Computed values

Crystal & Symmetry & System & Functional & Result \\
\hline
monoclinic S10 Sn3 Ti2 & #12 & uniaxial strain ∥ [010]: +1.5% & PBE+D3(BJ) & longest distance from S to its first shell of neighbours 2.622 Å; mean transverse strain -0.401 % \\
monoclinic Cd7 S1 Se2 Te4 & #8 & under biaxial strain of +0.8% in the (001) plane & DFT-PBE & longest distance from S to its first shell of neighbours 2.656 Å; strain normal to the (001) plane -1.056 % \\
orthorhombic Cu2 S4 Sn1 Tl2 & #72 & - & DFT-PBEsol & longest distance from S to its first shell of neighbours 2.472 Å \\
TaW3S8 & Pmm2 & at 8 GPa & r2SCAN+D3(BJ) & longest distance from S to its first shell of neighbours 2.420 Å; change in volume -9.854 % \\
monoclinic ordered SnSe$_{1.25}$S$_{0.75}$ & #8 & uniaxial strain ∥ [001]: +1.5% & PBE+D3(BJ) & longest distance from S to its first shell of neighbours 2.620 Å; mean transverse strain -0.154 % \\
monoclinic ordered SbSBr$_{0.25}$I$_{0.75}$ & #6 & uniaxial strain ∥ [001]: +1% & PBE+D3(BJ) & longest distance from S to its first shell of neighbours 2.686 Å; mean transverse strain -0.228 % \\
orthorhombic Hf1 O4 S4 W3 & #65 & under biaxial strain of +1.5% in the (001) plane & DFT-PBE & longest distance from S to its first shell of neighbours 2.483 Å; strain normal to the (001) plane -1.169 % \\
monoclinic zirconium trisulfide & #11 & under biaxial strain of +1% in the (001) plane & r2SCAN+D3(BJ) & longest distance from S to its first shell of neighbours 2.744 Å; strain normal to the (001) plane -0.587 % \\
monoclinic Mo1 S1 Se1 & #8 & under biaxial strain of +1.5% in the (100) plane & PBE+D3(BJ) & longest distance from S to its first shell of neighbours 2.423 Å; strain normal to the (100) plane -0.562 % \\
orthorhombic S4 Sn1 V1 & #65 & at a pressure of 1.5 GPa & DFT-PBEsol & longest distance from S to its first shell of neighbours 2.868 Å; change in volume -1.641 % \\
orthorhombic Cd7 S3 Se2 Te2 & #44 & under biaxial strain of +0.5% in the (010) plane & DFT-PBE & longest distance from S to its first shell of neighbours 2.625 Å; strain normal to the (010) plane -0.448 % \\
demicheleite-(Br) (BiSBr) & Pnma & +3.6% uniaxial strain along [010] & r2SCAN+D3(BJ) & longest distance from S to its first shell of neighbours 2.750 Å; mean transverse strain -1.366 % \\
monoclinic Hf1 S2 Se2 Sn1 & #8 & under biaxial strain of +0.8% in the (001) plane & DFT-PBEsol & longest distance from S to its first shell of neighbours 2.709 Å; strain normal to the (001) plane -0.485 % \\
monoclinic In6 S1 Se3 Te2 & #8 & under biaxial strain of -3% in the (010) plane & PBE+D3(BJ) & longest distance from S to its first shell of neighbours 2.580 Å; strain normal to the (010) plane 1.865 % \\
SnGeS2Te2 & Pm & at 1.5 GPa & PBE+D3(BJ) & longest distance from S to its first shell of neighbours 2.591 Å; change in volume -5.670 % \\
RbFe2S3 & Cmcm & +0.8% uniaxial strain along [100] & DFT-PBE & longest distance from S to its first shell of neighbours 2.192 Å; mean transverse strain -0.245 % \\
orthorhombic S2 Se1 Zn3 & #21 & uniaxial strain ∥ [010]: -1.2% & DFT-PBE & longest distance from S to its first shell of neighbours 2.406 Å; mean transverse strain 0.331 % \\
orthorhombic ordered In$_{0.5}$Ga$_{0.5}$Se$_{0.75}$Te$_{0.125}$S$_{0.125}$ & #38 & uniaxial strain ∥ [010]: +1% & DFT-PBE & longest distance from S to its first shell of neighbours 2.332 Å; mean transverse strain -0.243 % \\
monoclinic ordered GeS$_{0.25}$Se$_{0.5}$Te$_{0.25}$ & #6 & under biaxial strain of -1% in the (001) plane & rev-vdW-DF2 & longest distance from S to its first shell of neighbours 2.515 Å; strain normal to the (001) plane 0.484 % \\
Pb6SeS5 & C2/m & -1.5% biaxial strain in the (010) plane & DFT-PBE & longest distance from S to its first shell of neighbours 3.031 Å; strain normal to the (010) plane 1.145 % \\
monoclinic P1 S3 Sn1 & #14 & under biaxial strain of +1.5% in the (001) plane & DFT-PBE & longest distance from S to its first shell of neighbours 2.052 Å; strain normal to the (001) plane -1.554 % \\
Mn3SSe2 & C2/m & +1.5% biaxial strain in the (010) plane & DFT-PBEsol & longest distance from S to its first shell of neighbours 2.644 Å; strain normal to the (010) plane -1.092 % \\
orthorhombic Ag1 Al1 Cd2 S4 & #31 & under biaxial strain of +3% in the (001) plane & DFT-PBEsol & longest distance from S to its first shell of neighbours 2.586 Å; strain normal to the (001) plane -2.634 % \\
ottemannite Sn2S3 & Pnma & - & rev-vdW-DF2 & longest distance from S to its first shell of neighbours 2.795 Å \\